- cubic NaZnIn3Bi4 intermetallic in P-43m, #215, (110) surface plane: r²SCAN+rVV10 surface energy per unit area 0.4 J/m²